Calculated properties

MgZr2Be2 in P4/mbm, (210) surface; r2SCAN meta-GGA; work function 4.36 eV
MgAl$_2$Ge$_2$(10-11) surface in P-3m1; r2SCAN meta-GGA; work function 3.83 eV
ThCo$_2$Ni$_3$(010) surface in Cmmm; RPBE; RPBE adsorption energy of N -1.18 eV
V-phase Nb$_4$Ni$_4$Si$_7$(100) surface, NSP calculation; r2SCAN meta-GGA; work function 4.89 eV
rock salt scandium mononitride; HSE06 hybrid DFT; magnetic moment 0.00 μB per atom
Ti$_3$MoGa$_2$(010) surface in Cmmm; RPBE; RPBE adsorption energy of H -0.46 eV; OH adsorption energy (RPBE) -1.19 eV; RPBE adsorption energy difference ΔE_H − ΔE_OH 0.73 eV
FeCo$_4$Al$_3$ in P4/mmm; r2SCAN meta-GGA; compression modulus 192 GPa
MgIn$_2$Ge$_3$Te$_2$ in C2; HSE06 hybrid DFT; calculated bandgap 0.83 eV
Tb$_{18}$Os$_{35}$InSi$_{36}$ in C2; r2SCAN meta-GGA; mass density 11.71 g/cm³; energy relative to the most stable decomposition products 15 meV per atom; total density of states (TDOS) at E$_F$ 0.48 per eV per atom
LiNbO3-type zinc metastannate in R3c; HSE06 hybrid DFT; calculated smallest direct band-gap energy E$_g$,dir 3.19 eV; calculated band gap including spin-orbit coupling 3.18 eV [experimental value: band gap = 3.4 eV]
Pd4Se in P-421c, element: Pd; r2SCAN, initial state alone; mean initial-state Pd 3d5/2 core-level binding energy 335.03 eV; maximum Pd 3d5/2 BE difference between sites (initial-state estimate) 0.00 eV
LiAgMgI$_4$ in I-4; r2SCAN meta-GGA; cell volume per atom 37.1 Å^3/atom
NbVP in Pnma, (210) surface; r2SCAN meta-GGA; r2SCAN molecular adsorption energy of H$_2$O -0.80 eV
arsenic monosulfide(010) surface in Pbcn; r2SCAN+D4; specific surface energy 0.20 J m⁻²
bcc tungsten(321) surface; r2SCAN meta-GGA; specific surface energy 3.81 J m⁻² [experimental value: W (Im-3m): mean surface energy = 2.9 J/m² (crystal-vapour)]
AgZnGaS$_3$ in C222$_1$; HSE06 hybrid DFT; calculated smallest direct band-gap energy E$_g$,dir 2.44 eV